Calculated properties

When Ge4S2SeTe (space group C2/m) is calculated with MACE-MPA-0 (machine-learned potential), the GH is 30.75 GPa, the E_VRH is 78.54 GPa, the Poisson's ratio from the Hill-averaged bulk and shear moduli is 0.277, the isotropic aggregate VP is 4.385 km s⁻¹, the vt (polycrystal) is 2.434 km s⁻¹ and the Debye characteristic temperature from elastic data is 286.1 K.
When intermetallic FeIrPtNi (space group P2/m) is calculated with SevenNet-0 (machine-learned potential) (remark: not the ground state), the GH is 56.01 GPa, the E_VRH is 156.4 GPa, the Poisson's ratio from the Hill-averaged bulk and shear moduli is 0.396, the isotropic aggregate VP is 4.556 km s⁻¹, the vt (polycrystal) is 1.887 km s⁻¹ and the Debye characteristic temperature from elastic data is 268.7 K.
When Ga4PAsSb2 (space group P1) (P1 site ordering, fraction of unlike pairs = 58%) is calculated with SevenNet-l3i5 (machine-learned potential), the GH is 26.32 GPa, the E_VRH is 67.62 GPa, the ω_max(Γ) of the simulation cell is 315.7 cm⁻¹ and the energy relative to the Cm ordering with 46% unlike pairs is -7.567 meV/atom.
When the indium aluminum nitride InAlN2 (space group P3m1) is calculated with DFT-r2SCAN, the GH is 77.18 GPa, the E_VRH is 200.8 GPa, the C11 is 273.8 GPa, the C12 is 111.3 GPa and the C13 is 103.6 GPa.